| crystal | case | functional | remark | result |
|---|---|---|---|---|
| Hf(HF)(NH)F₃ on Hf/N-terminated HfN(100) | - | r2SCAN+rVV10//rev-vdW-DF2 | the same calculation in rev-vdW-DF2 missed its lab check | E_f (vs. Hf(s), HF(g), NH₃(g), H₂(g)) -10.63 eV |
| SiH3 adsorbed on Si-terminated Mo3Si(110) precovered with 5.9 O per nm² | 1.35 nm² cell | RPBE//rev-vdW-DF2 | the same calculation in rev-vdW-DF2 missed its lab check on clean surfaces | reaction energy of formation from gaseous SiH₄ and gaseous H₂ -0.55 eV; ΔE_ads relative to the clean surface (positive = weaker adsorption) 0.13 eV |
| O-site N near the a-HfO₂/a-In₃GaZn₂O₈ interface | 0.5 Å into the amorphous HfO2 from interface 1, at a site bonded to 2 Hf + 1 In + 1 Zn, Fermi level at the VBM of amorphous In3GaZn2O8, against N2 molecules and O2 molecules | DFT (r2SCAN) | one site in one model; includes a wider rearrangement of the stack; not checked against measurements | ΔH_f (q = +1) 4.46 eV |
| interstitial O near the interface of amorphous Al2O3 on bixbyite In2O3(001) | 2.7 Å into the amorphous Al2O3 from interface 2, bonded to 1 Al + 1 In + 1 O at charge +2, bonded to 3 Al at charge -2, Fermi level at the VBM of bixbyite In2O3, against O2 molecules | hybrid DFT (HSE06) | one site in one model; its depth differs with its charge; not checked against measurements | ΔH_f (q = +1) -0.17 eV |
| SiH2CH3 adsorbed on Si-terminated IrSi(011) (axes b < a < c) precovered with 8.9 Cl per nm² | 1.57 nm² cell | r2SCAN+rVV10//rev-vdW-DF2 | the same calculation in rev-vdW-DF2 missed its lab check on clean surfaces | formation energy referenced to gas-phase CH₄, SiH₄ and H₂ -1.13 eV; ΔE_ads relative to the clean surface (positive = weaker adsorption) 0.46 eV |
| interstitial O near the interface of SiO2 on Si0.75Ge0.25(001) strained to Si | 7.0 Å into the Si0.75Ge0.25 from interface 2, bonded to 2 Si at charge 0, Fermi level at the VBM of Si0.75Ge0.25, against O2 molecules | HISS | one site in one model; not converged with the cell's size; not checked against measurements | ΔH_f (q = 0) -2.94 eV |
| CoH(PF3)3 adsorbed on Co/Si-terminated CoSi2(110) | - | rev-vdW-DF2 | this method missed its lab check | E_f (vs. Co(s), HF(g), PH₃(g), H₂(g)) -7.74 eV |
| CH3CH(CH3)NH adsorbed on Al/Cu-terminated η2-CuAl(001) (axes b < c < a) | - | r2SCAN+rVV10//rev-vdW-DF2 | the same calculation in rev-vdW-DF2 missed its lab check | formation energy referenced to gas-phase CH₄, NH₃ and H₂ 0.90 eV |
| atomic H adsorbed on Ru/Si-terminated CsCl-type RuSi(110) precovered with 14.4 Si per nm² | 0.97 nm² cell | rev-vdW-DF2 | this method missed its lab check on clean surfaces; the surface itself rearranges | formation energy referenced to gas-phase H₂ -0.24 eV; ΔE_ads relative to the clean surface (positive = weaker adsorption) -0.02 eV |
| interstitial hydrogen close to the interface between Al₂SiO₅ and GaN(0001) | 5.0 Å into the amorphous Al2SiO5 from interface 1, the Ga face, (0001), of GaN against Al2SiO5, bonded to 1 O at charge +1, bonded to 1 Si at charge -1, Fermi level at the VBM of GaN, against H2 molecules | DFT (r2SCAN) | one site in one model; the H stays a proton, with its electrons on the stack's own atoms; not checked against measurements | ΔH_f (q = 0) 2.06 eV |
| Hf-site Zn near the a-HfO₂/a-InGaZn₄O₇ interface | 1.0 Å into the amorphous HfO2 from interface 2, at a site bonded to 7 O, Fermi level at the VBM of amorphous InGaZn4O7, against hcp Zn and hcp Hf | DFT (r2SCAN) | one site in one model; not converged with the cell's size; not checked against measurements | ΔH_f (q = -2) 11.22 eV |
| Al(N(CH3)2)(Me-amd) adsorbed on Al-terminated Ni2Al3(10-11) | Me-amd: N,N'-dimethylacetamidinate | r2SCAN+rVV10//rev-vdW-DF2 | the same calculation in rev-vdW-DF2 missed its lab check | E_f (vs. Al(s), CH₄(g), NH₃(g), H₂(g)) 3.54 eV |
| O-site N near the a-Al₂O₃/a-In₃GaZn₂O₈ interface | 5.3 Å into the amorphous Al2O3 from interface 1, at a site bonded to 4 Al, Fermi level at the VBM of amorphous In3GaZn2O8, against N2 molecules and O2 molecules | HISS | one site in one model; not checked against measurements | ΔH_f (q = +1) 3.36 eV; ΔH_f (q = 0) 5.27 eV; ΔH_f (q = -1) 7.87 eV |
| oxygen interstitial defect in a-In-Zn-O, In/Zn = 1/2 | mean over sites, Fermi level at the conduction band minimum, against ½O2 | hybrid DFT (HSE06) | a learned potential made the glass; not checked against measurements, and a related check on crystals missed | charged-state formation energy (q = -2) -0.65 eV |
| interstitial O near the interface of amorphous SiO2 on amorphous InGaZnO4 | 5.1 Å into the amorphous InGaZnO4 from interface 1, bonded to 1 O at charge +2, bonded to 1 Ga + 1 In + 1 Zn at charge 0, Fermi level at the VBM of amorphous InGaZnO4, against O2 molecules | hybrid DFT (HSE06) | one site in one model; includes a wider rearrangement of the stack; not converged with the cell's size; its depth differs with its charge; not checked against measurements | ΔH_f (q = +2) -2.08 eV |
| CH₂CHCHC adsorbed on Al/Cu-terminated θ-CuAl₂(101) | - | rev-vdW-DF2 | this method missed its lab check; the surface itself rearranges | reaction energy of formation from gaseous CH₄ and gaseous H₂ 4.86 eV |